At the r²SCAN level, Zn2Ga3Sn [Cmcm, #63] shows a 5s-projected electron count per Sn site in the occupied bands of 1.6, an occupied Sn 5s band centre relative to E_F of -6.69 eV, a 5p-projected electron count per Sn site in the occupied bands of 2.6 and an occupied Sn 5p band centre relative to E_F of -3.46 eV.
According to r²SCAN+U+rVV10, Ni(NO3)2·6H2O [P-1] has a 2p-projected electron count per O site in the occupied bands of 4.8 and a band center ε_2p − E_VBM of occupied O states of -3.77 eV.
According to r²SCAN, PbTiO3 [P2_1/c, #14] has a 6s-projected electron count per Pb site in the occupied bands of 1.8, a band center ε_6s − E_VBM of occupied Pb states of -5.62 eV, a 6p-projected electron count per Pb site in the occupied bands of 0.9, a band center ε_6p − E_VBM of occupied Pb states of -3.33 eV, a 3d-projected electron count per Ti site in the occupied bands of 2.0 and a band center ε_3d − E_VBM of occupied Ti states of -3.59 eV.
At the r²SCAN level, VW2B4 [Immm] shows a 3d-projected electron count per V site in the occupied bands of 3.9, an occupied V 3d band centre relative to E_F of -3.19 eV, a 5d-projected electron count per W site in the occupied bands of 4.9, an occupied W 5d band centre relative to E_F of -4.42 eV, a 2p-projected electron count per B site in the occupied bands of 2.6 and an occupied B 2p band centre relative to E_F of -6.29 eV.
At the r²SCAN+rVV10 level, K2AsH [Cmcm, #63] shows a 1s-projected electron count per H site in the occupied bands of 1.0 and a band center ε_1s − E_VBM of occupied H states of -5.90 eV.
At the r²SCAN level, Y2Ni4Ga3 [Cmce, #64] shows a 4d-projected electron count per Y site in the occupied bands of 2.2, an occupied Y 4d band centre relative to E_F of -2.66 eV, a 3d-projected electron count per Ni site in the occupied bands of 8.9, an occupied Ni 3d band centre relative to E_F of -2.00 eV, a 4s-projected electron count per Ga site in the occupied bands of 1.2 and an occupied Ga 4s band centre relative to E_F of -7.07 eV.
At the r²SCAN+rVV10 level, MnTeS [P2/m] shows a 3p-projected electron count per S site in the occupied bands of 4.7 and an occupied S 3p band centre relative to E_F of -3.63 eV.
At the r²SCAN+rVV10 level, C12H14CuN4O4 [P2_1, #4] shows a 3d-projected electron count per Cu site in the occupied bands of 9.3, a band center ε_3d − E_VBM of occupied Cu states of -2.26 eV, a 2p-projected electron count per C site in the occupied bands of 2.6, a band center ε_2p − E_VBM of occupied C states of -5.48 eV, a 2p-projected electron count per O site in the occupied bands of 4.7 and a band center ε_2p − E_VBM of occupied O states of -3.73 eV.
At the r²SCAN level, Sc3MgCo [P2_1/m, #11] shows a 3d-projected electron count per Sc site in the occupied bands of 1.9, an occupied Sc 3d band centre relative to E_F of -1.25 eV, a 3d-projected electron count per Co site in the occupied bands of 7.9 and an occupied Co 3d band centre relative to E_F of -2.22 eV.
According to r²SCAN, Ca2Ni4Ga3Si [P-4m2, #115] has a 3d-projected electron count per Ni site in the occupied bands of 8.9, an occupied Ni 3d band centre relative to E_F of -2.01 eV, a 4s-projected electron count per Ga site in the occupied bands of 1.4, an occupied Ga 4s band centre relative to E_F of -6.70 eV, a 4p-projected electron count per Ga site in the occupied bands of 2.6 and an occupied Ga 4p band centre relative to E_F of -2.85 eV.
At the r²SCAN level, Tb12Os5C15 [P-62m] shows a 5d-projected electron count per Tb site in the occupied bands of 2.0, an occupied Tb 5d band centre relative to E_F of -3.28 eV, a 5d-projected electron count per Os site in the occupied bands of 6.6, an occupied Os 5d band centre relative to E_F of -3.76 eV, a 2p-projected electron count per C site in the occupied bands of 3.2 and an occupied C 2p band centre relative to E_F of -4.03 eV.
At the r²SCAN+rVV10 level, C6H4O2NI [P2_1, #4] shows a 2p-projected electron count per C site in the occupied bands of 2.7, a band center ε_2p − E_VBM of occupied C states of -4.50 eV, a 1s-projected electron count per H site in the occupied bands of 0.7, a band center ε_1s − E_VBM of occupied H states of -5.58 eV, a 2p-projected electron count per O site in the occupied bands of 4.3 and a band center ε_2p − E_VBM of occupied O states of -3.40 eV.
According to r²SCAN+rVV10, C7H9NO3 [P2_12_12_1, #19] has a 2p-projected electron count per N site in the occupied bands of 1.8 and a band center ε_2p − E_VBM of occupied N states of -7.93 eV.
According to r²SCAN+rVV10, AgMnTe3 [R-3, #148] has a 4d-projected electron count per Ag site in the occupied bands of 9.8, an occupied Ag 4d band centre relative to E_F of -4.43 eV, a 3d-projected electron count per Mn site in the occupied bands of 5.6, an occupied Mn 3d band centre relative to E_F of -3.18 eV, a 5s-projected electron count per Te site in the occupied bands of 1.9 and an occupied Te 5s band centre relative to E_F of -11.24 eV.
At the r²SCAN level, Mo3Fe8Ru [P3m1, #156] shows a 4d-projected electron count per Mo site in the occupied bands of 5.3, an occupied Mo 4d band centre relative to E_F of -2.51 eV, a 3d-projected electron count per Fe site in the occupied bands of 6.7, an occupied Fe 3d band centre relative to E_F of -2.80 eV, a 4d-projected electron count per Ru site in the occupied bands of 7.3 and an occupied Ru 4d band centre relative to E_F of -2.63 eV.
At the r²SCAN level, Sr8GaGe2 [C2/m, #12] shows a 4s-projected electron count per Ga site in the occupied bands of 1.7, an occupied Ga 4s band centre relative to E_F of -5.75 eV, a 4p-projected electron count per Ga site in the occupied bands of 3.5, an occupied Ga 4p band centre relative to E_F of -1.04 eV, a 4s-projected electron count per Ge site in the occupied bands of 1.8 and an occupied Ge 4s band centre relative to E_F of -7.94 eV.
At the r²SCAN+rVV10 level, Rb5I4Br [Immm, #71] shows a 4p-projected electron count per Rb site in the occupied bands of 6.0, a band center ε_4p − E_VBM of occupied Rb states of -9.36 eV, a 5p-projected electron count per I site in the occupied bands of 5.8, a band center ε_5p − E_VBM of occupied I states of -0.45 eV, a 4p-projected electron count per Br site in the occupied bands of 5.8 and a band center ε_4p − E_VBM of occupied Br states of -0.88 eV.
At the r²SCAN+rVV10 level, K2PbCeS4 [P2/m, #10] shows a 3p-projected electron count per K site in the occupied bands of 6.0, a band center ε_3p − E_VBM of occupied K states of -13.32 eV, a 6s-projected electron count per Pb site in the occupied bands of 1.9, a band center ε_6s − E_VBM of occupied Pb states of -6.36 eV, a 6p-projected electron count per Pb site in the occupied bands of 1.5 and a 5d-projected electron count per Ce site in the occupied bands of 2.1.
According to r²SCAN, ScPd2Cu2 [C2/m] has a 3d-projected electron count per Sc site in the occupied bands of 1.8, an occupied Sc 3d band centre relative to E_F of -2.66 eV, a 4d-projected electron count per Pd site in the occupied bands of 9.4, an occupied Pd 4d band centre relative to E_F of -3.18 eV, a 3d-projected electron count per Cu site in the occupied bands of 9.8 and an occupied Cu 3d band centre relative to E_F of -2.70 eV.
According to r²SCAN+U, CuMnNp2O8 [P-1, #2] has a 5f-projected electron count per Np site in the occupied bands of 3.6, a band center ε_5f − E_VBM of occupied Np states of -1.85 eV, a 2p-projected electron count per O site in the occupied bands of 4.7 and a band center ε_2p − E_VBM of occupied O states of -3.26 eV.
According to r²SCAN, BaAg5In2 [Immm, #71] has a 5p-projected electron count per Ba site in the occupied bands of 6.0, an occupied Ba 5p band centre relative to E_F of -13.79 eV, a 4d-projected electron count per Ag site in the occupied bands of 9.8, an occupied Ag 4d band centre relative to E_F of -4.82 eV, a 5s-projected electron count per In site in the occupied bands of 1.5 and an occupied In 5s band centre relative to E_F of -5.44 eV.
According to r²SCAN, Ca2La3Mg3 [Immm, #71] has a 5d-projected electron count per La site in the occupied bands of 2.8, an occupied La 5d band centre relative to E_F of -1.01 eV, a 4f-projected electron count per La site in the occupied bands of 0.1 and an occupied La 4f band centre relative to E_F of -0.61 eV.
According to r²SCAN+rVV10, Laves phase CsBi2 [Fd-3m, #227] has a 5p-projected electron count per Cs site in the occupied bands of 6.0, an occupied Cs 5p band centre relative to E_F of -9.41 eV, a 6s-projected electron count per Bi site in the occupied bands of 1.9, an occupied Bi 6s band centre relative to E_F of -10.58 eV, a 6p-projected electron count per Bi site in the occupied bands of 3.4 and an occupied Bi 6p band centre relative to E_F of -2.10 eV.
According to r²SCAN, Sr3Ca2Au [Immm] has a 5d-projected electron count per Au site in the occupied bands of 9.9 and an occupied Au 5d band centre relative to E_F of -5.06 eV.
According to r²SCAN, Ca3Pt8Bi [R3m, #160] has a 5d-projected electron count per Pt site in the occupied bands of 9.1, an occupied Pt 5d band centre relative to E_F of -3.28 eV, a 6s-projected electron count per Bi site in the occupied bands of 1.9, an occupied Bi 6s band centre relative to E_F of -11.26 eV, a 6p-projected electron count per Bi site in the occupied bands of 3.2 and an occupied Bi 6p band centre relative to E_F of -3.96 eV.
According to r²SCAN+rVV10, Co2PdSn4Se12 [C2/m, #12] has a 3d-projected electron count per Co site in the occupied bands of 7.7, a band center ε_3d − E_VBM of occupied Co states of -1.62 eV, a 4d-projected electron count per Pd site in the occupied bands of 9.0, a band center ε_4d − E_VBM of occupied Pd states of -3.11 eV, a 5s-projected electron count per Sn site in the occupied bands of 1.3 and a band center ε_5s − E_VBM of occupied Sn states of -8.15 eV.
According to r²SCAN+U, BiMnGeO5 [C2/c, #15] has a 4s-projected electron count per Ge site in the occupied bands of 0.5, a band center ε_4s − E_VBM of occupied Ge states of -7.40 eV, a 4p-projected electron count per Ge site in the occupied bands of 1.0, a band center ε_4p − E_VBM of occupied Ge states of -4.50 eV, a 2p-projected electron count per O site in the occupied bands of 5.0 and a band center ε_2p − E_VBM of occupied O states of -2.89 eV.
According to r²SCAN, Cu3Ti8S16 [C2/m, #12] has a 3d-projected electron count per Cu site in the occupied bands of 9.6, an occupied Cu 3d band centre relative to E_F of -2.75 eV, a 3d-projected electron count per Ti site in the occupied bands of 2.7, an occupied Ti 3d band centre relative to E_F of -3.57 eV, a 3p-projected electron count per S site in the occupied bands of 4.6 and an occupied S 3p band centre relative to E_F of -3.99 eV.
According to r²SCAN, FeNi3Al [C2/m] has a 3d-projected electron count per Fe site in the occupied bands of 6.7, an occupied Fe 3d band centre relative to E_F of -3.08 eV, a 3d-projected electron count per Ni site in the occupied bands of 8.9, an occupied Ni 3d band centre relative to E_F of -2.13 eV, a 3p-projected electron count per Al site in the occupied bands of 2.6 and an occupied Al 3p band centre relative to E_F of -4.30 eV.
According to r²SCAN, CuAu9In2 [P4/mmm, #123] has a 3d-projected electron count per Cu site in the occupied bands of 9.8, an occupied Cu 3d band centre relative to E_F of -2.27 eV, a 5d-projected electron count per Au site in the occupied bands of 9.7, an occupied Au 5d band centre relative to E_F of -4.69 eV, a 5s-projected electron count per In site in the occupied bands of 1.3 and an occupied In 5s band centre relative to E_F of -6.24 eV.
According to r²SCAN, Li4Sr2PbSn [Pmm2, #25] has a 5p-projected electron count per Sn site in the occupied bands of 4.4 and an occupied Sn 5p band centre relative to E_F of -1.47 eV.
According to r²SCAN, Ir4Sn3Si [Pm, #6] has a 5d-projected electron count per Ir site in the occupied bands of 8.2, an occupied Ir 5d band centre relative to E_F of -2.81 eV, a 5s-projected electron count per Sn site in the occupied bands of 1.4, an occupied Sn 5s band centre relative to E_F of -8.01 eV, a 5p-projected electron count per Sn site in the occupied bands of 2.5 and an occupied Sn 5p band centre relative to E_F of -3.91 eV.